Calculations on gaseous Mn(CO)4 (name: tetracarbonylmanganese) with binary-encounter-Bethe (BEB) theory on G0W0 levels//ωB97X-D3(BJ) (remark: not checked against measurements; a ground state's spin is unsure) yield a total electron-impact ionization cross section at 50 eV of 14.6 Å², a total electron-impact ionization cross section at 70 eV of 16.3 Å², a total electron-impact ionization cross section at 100 eV of 16.8 Å², a total electron-impact ionization cross section at 200 eV of 14.6 Å², a total electron-impact ionization cross section at 500 eV of 9.29 Å² and a total electron-impact ionization cross section at 1000 eV of 5.84 Å².

Calculations on Σ3 (111)[1-10] symmetric tilt grain-boundary diffusion of the substitutional Co–vacancy pair, vacancy on Al sites, in CsCl-type IrAl with RPBE (remark: not checked against measurements; the defect probably lies lower away from the boundary; its electronic state is unsure) yield a segregation energy from the same defect in bulk IrAl (negative if bound) of 1.93 eV.

Calculations on an O atom (bonded to 1 Si at 1.60 Å and 2 Hf at 2.24 to 2.27 Å; 3.6 Å from the defect's centre; at the interface) at interstitial H (charge +1; 3.3 Å into the amorphous SiO2 from the interface) in a stack of monoclinic HfO2(001) on amorphous SiO2 with r2SCAN ΔSCF on HSE06 geometries (remark: atoms' shifts narrowly missed their lab check; one small model of the interface) yield a core-level O 1s binding-energy shift (relative to the mean line inside the monoclinic HfO2 without the defect) of 1.88 eV.

Calculations on w-AlN with 6.25% O on the anion sublattice and 2.08% compensating vacancies on the cation sublattice ((0001) film at -3% biaxial strain, Al47N45O3 cell, uniform polarization reversal through the layered hexagonal structure) with DFT-r2SCAN yield a spontaneous polarization (half the charge switched along c) of 145.1 μC/cm².

With PBEsol on r2SCAN geometries, we obtain for rhenium diffusion by exchange with a vacancy in TiSi [Pnma] (Ti-site substitution plus Ti vacancy, b < c < a cell convention) (remark: the same calculation in r2SCAN missed its lab check) an activation energy of diffusion at a fixed vacancy concentration of 3.19 eV.

With r2SCAN+rVV10, we obtain for sphalerite-type ZnO with Na and Ga occupying 16.7% and 16.7% of the cation sublattice, respectively (σ = 0, single SQS configuration, Zn<sub>32</sub>Na<sub>8</sub>Ga<sub>8</sub>O<sub>48</sub>) an effective coordination number of O of 3.6 and a mean bond length of O of 1.954 Å.

Calculations on the reaction cyclo[C(CH3)(NCH3)N(CH3)SiH2]* → SiH2C(CH3)(NCH3)2* on Ni/Si-terminated NiSi(010) (axes b < a < c) with r2SCAN+rVV10//rev-vdW-DF2 (remark: the same calculation in rev-vdW-DF2 missed its lab check; a bond is so stretched that an adsorbate may be little more than its pieces; the barrier may be far too high, as the path may not begin at the reactant's lowest pose; only an estimate, as no saddle converged) yield an activation barrier from the adsorbed reactant of 0.21 eV.

With DFT-r2SCAN, we obtain for a near-interface Ge dangling bond with three Ge–Si back bonds in the SiO<sub>2</sub>/unstrained Si<sub>0.75</sub>Ge<sub>0.25</sub>(001) system (0.5 Å into the Si0.75Ge0.25 from interface 2, total charge 0, reaction: Ge-H → bare Ge + H in a nearby bond) (remark: one path at one site in one model; more than one step, with one saddle converged; the products have a lower arrangement; only H's modes are counted; the same calculation in HSE06 missed its lab check) a zero-point correction to the forward barrier (with hydrogen) of -0.063 eV, a zero-point correction to the forward barrier (with deuterium) of -0.045 eV, a zero-point correction to the reverse barrier (with hydrogen) of -0.040 eV, a zero-point correction to the reverse barrier (with deuterium) of -0.029 eV, a zero-point correction to the reaction energy (with hydrogen) of -0.023 eV and a zero-point correction to the reaction energy (with deuterium) of -0.016 eV.

Calculations on BAs (F-43m) with Ge on 1.56% of the As sites (5.7×10²⁰ cm⁻³) (periodic array of neutral dopants, at the undoped r2SCAN lattice, no spin-orbit coupling) with DFT-r2SCAN (remark: not checked against measurements) yield a Fermi level below the valence band edge of 0.245 eV and a Fermi level below the conduction band edge of 1.561 eV.

Calculations on the aqueous cleavage of the Hf-N bond of Hf(NH2)3-NHHf(NH2)3 (a cluster model of a nitrogen-rich nitride of Hf) by H2O2 (keeping its O-O bond) (3 additional explicit water molecules, 1 M etchant, pathway in which the metal first binds the incoming group) with ωB97M-V/SMD//B3LYP-D4 (remark: this method missed its lab check; rough, as its top isn't a saddle; the metal has fewer neighbors than in many solids, so may react far more easily than its film; the metal may hold too few waters; ωB97M-V's barriers on metals are below measured ones; forms with a further bridge, which can be much lower, were left out) yield a log10 of the Eyring rate per bond in s⁻¹ (25 °C, 1 mol/L of etchant) of 3.6.

With rev-vdW-DF2, we obtain for the reaction Mo(CO)6(g) + N2H4(g) → MoN(s) + 6 CO(g) + 1/2 H2(g) + NH3(g) (remark: this method missed its lab check, putting depositions too far uphill) an electronic reaction energy of 2.88 eV, a reaction free energy with each gas at 1 bar (200 °C) of -1.26 eV, a reaction free energy with each gas at 1 bar (300 °C) of -2.02 eV and a reaction free energy with each gas at 1 bar (400 °C) of -2.77 eV.

With LAK on r2SCAN geometries, we obtain for an In atom (bonded to 6 O at 2.08 to 2.33 Å) in a-InGaZnO (In:Ga:Zn = 10:1:1) (sample 5, generated by quenching, no defect introduced) (remark: such values missed their lab check, which had only other elements; a learned potential made the glass) a quadrupole coupling C_Q of ¹¹⁵In of 108 MHz.

With binary-encounter-Bethe (BEB) theory on G0W0 levels//ωB97X-D3(BJ), we obtain for gaseous Mg(vinyl)2 (name: divinylmagnesium) (remark: not checked against measurements) a total electron-impact ionization cross section at 70 eV of 14.0 Å², a total electron-impact ionization cross section at 100 eV of 13.2 Å², a total electron-impact ionization cross section at 200 eV of 10.1 Å², a total electron-impact ionization cross section at 500 eV of 5.74 Å² and a total electron-impact ionization cross section at 1000 eV of 3.43 Å².

Calculations on CH<sub>3</sub>CHOH on Ir(111) with 2.9 preadsorbed CH<sub>2</sub>CHCH<sub>2</sub> per nm² (periodic surface cell of 1.03 square nanometres) with rev-vdW-DF2 yield a net Bader charge on the adsorbate of -0.12 e, a work function change on adsorption of 0.03 eV and a highest harmonic wavenumber of the adsorbate of 3441 cm-1.

With HSE06 on r2SCAN geometries, we obtain for an O atom (bonded to 2 In and 1 Ga; to 1 In and 2 Ga without the defect; 1.61 Å from the defect) at an O vacancy with one H 6.8 Å away (charge +1; as H on metal; the missing O was bonded to 2 In, 1 Ga and 1 Zn; the metals nearest to the vacant site are Zn at 1.9 Å, In at 1.9 Å, Ga at 2.3 Å, In at 2.5 Å and In at 3.4 Å) in a-InGaZnO (In:Ga:Zn = 3:2:1) (remark: such values missed their lab check; a learned potential made the glass; includes a lasting rearrangement of the glass) a quadrupole coupling C_Q of ¹⁷O of 3.99 MHz.

With rev-vdW-DF2, we obtain for the band of the antisymmetric Ru-O stretch of O bonded to Hf and three Ru (2 modes per cell) at the reacting site after the step Hf(NMe2)4 → Hf(NMe2)3* + NMe2* on Ru(0001) covered by a quarter monolayer of hcp-hollow O in a (2×2) structure (slab model with a cell area of 1.0 nm²) (remark: the product may have lower forms) a mean length of the stretching bonds of 2.100 Å.